At the HISS level, the O–In complex (O_i–In_Si) in diamond cubic Si (spin magnetic moments of 0 and 1 μB in charge states +1 and 0, respectively) (remark: this method missed its lab check) shows an ε(0/+) − Ev of 0.19 eV and an Ec − ε(0/+) of 1.23 eV.

According to DD-RSH-CAM, interstitial Cr in galena (PbS) (Fm-3m) (remark: a lower state may be missing; spin-orbit coupling matters here, and is left out; less sure for a partly filled d or f shell; this method missed its lab check) has an ε(+/2+) − Ev of 0.44 eV and an Ec − ε(+/2+) of 0.15 eV.

At the r2SCAN meta-GGA level, an Au atom occupying a Si lattice site in zinc blende SiGe (F-43m, No. 216) (chemically ordered alloy, most stable configuration at every charge state) (remark: the spin is unsure; not checked against measurements) shows an ε(-/0) − Ev of 0.35 eV, a ∂(ε(0/-1) − E_VBM)/∂P of 0 meV/GPa and a linear pressure coefficient of E_CBM − ε(0/-1) of -17 meV/GPa.

According to HSE06 hybrid DFT, the Sn–Al complex (Sn_C–Al_C) in cubic diamond (C) (most stable configuration of each charge state) has an ε(0/+) − Ev of 3.32 eV, a ∂(ε(+1/0) − E_VBM)/∂P of 10 meV/GPa and a linear pressure coefficient of E_CBM − ε(+1/0) of -5 meV/GPa.

According to DD-r2SCAN, Al on Zn's site next to a vacancy of In in InGaZnO4 (P2/m) (with its cations ordered, on the In site with 6 O neighbours at a mean 2.19 Å, net spin 1 μB at charge -1 and 0 μB at charge -2) has an ε(2-/-) − Ev of 1.97 eV and an Ec − ε(2-/-) of 2.11 eV.

According to r2SCAN with HSE06 band edges, a Ca atom occupying a B lattice site in zinc blende BAs (remark: not converged with the cell's size; this method missed its lab check) has an ε(0/+) − Ev of 0.37 eV and an Ec − ε(0/+) of 1.46 eV.

At the r2SCAN+rVV10 with HSE06 band edges level, a Re atom occupying a Zn lattice site in MgZnSe2 (P-4m2, No. 115) (chemically ordered alloy) (remark: spin-orbit coupling matters here, and is left out; less sure for a partly filled d or f shell; the host's gap may be too narrow) shows an ε(+/2+) − Ev of 0.92 eV and an Ec − ε(+/2+) of 2.02 eV.

At the HSE06 hybrid DFT level, a Bi atom occupying a Mg lattice site in rutile MgF2 (remark: spin-orbit coupling matters here, and is left out; the host's gap may be too narrow) shows an ε(0/+) − Ev of 6.90 eV, an Ec − ε(0/+) of 2.56 eV, an ε(-/0) − Ev of 8.12 eV, an Ec − ε(-/0) of 1.35 eV, an ε(2-/-) − Ev of 8.69 eV and an Ec − ε(2-/-) of 0.78 eV.

At the r2SCAN+rVV10 with HSE06 band edges level, a Bi atom occupying a Zn lattice site in sphalerite ZnTe (remark: spin-orbit coupling matters here, and is left out) shows an ε(0/+) − Ev of 1.50 eV, an Ec − ε(0/+) of 0.82 eV, an ε(-/0) − Ev of 1.84 eV and an Ec − ε(-/0) of 0.48 eV.

At the HSE06 hybrid DFT level, the F–P complex (F_i–P_N) in wurtzite GaN (spin magnetic moments of 1 and 0 μB in charge states 0 and -1, respectively) (remark: one charge is never the lowest (negative U)) shows an ε(-/0) − Ev of 1.21 eV and an Ec − ε(-/0) of 2.01 eV.

According to r2SCAN meta-GGA, P on Si's site next to P on Si's site in ZrSiO4 (I41/amd) (in its lowest form at each charge) (remark: the pair may not be bound; not checked against measurements) has an ε(2-/0) − Ev of 4.98 eV, a ∂(ε(0/-2) − E_VBM)/∂P of 24 meV/GPa and a linear pressure coefficient of E_CBM − ε(0/-2) of 4 meV/GPa.

According to HSE06 hybrid DFT, interstitial Ga in cubic GaP (spin magnetic moments of 0 and 1 μB in charge states +3 and +2, respectively) has an ε(2+/3+) − Ev of 0.27 eV and an Ec − ε(2+/3+) of 1.99 eV.

At the HSE06 hybrid DFT level, interstitial Cr in Aurivillius-phase SrBi2Ta2O9 (Cmc2_1, No. 36) (remark: a lower state may be missing; less sure for a partly filled d or f shell; the host's gap is unsure; this method missed its lab check) shows an ε(+/2+) − Ev of 3.13 eV and an Ec − ε(+/2+) of 0.63 eV.

According to r2SCAN meta-GGA, the vacancy–C complex (V_O–C_O) in α-Al2O3 (R-3c, No. 167) (N↑ − N↓ equivalent to 0 μB at q = +2 and 1 μB at q = +1, higher-lying local minimum at q = +1) (remark: it has rearranged away from the named sites; this method missed its lab check) has an ε(+/2+) − Ev of 2.33 eV and an Ec − ε(+/2+) of 4.82 eV.

At the G0W0 from r2SCAN + r2SCAN relaxation energies level, a N atom occupying an O lattice site in rhombohedral BaTiO3 (remark: a charge may not be stable; the host's gap is unsure; not converged with the cell's size; not checked against measurements) shows an ε(-/0) − Ev of 1.50 eV.

According to r2SCAN with HSE06 band edges + a polaron self-interaction correction, a K atom occupying a Hf lattice site in HfZrO4 (P2_1, No. 4) (chemically ordered alloy) (remark: a charge may not be stable; the host's gap may be too narrow; the carriers probably lie mostly on the host's atoms) has an ε(3-/2-) − Ev of 1.69 eV and an Ec − ε(3-/2-) of 4.02 eV.